Simulation summary

Task: estimate the MACE-MPA-0 (machine-learned potential) result for PtNi3Al4 (Cmmm).
Answer: volume 12.7 Å³/atom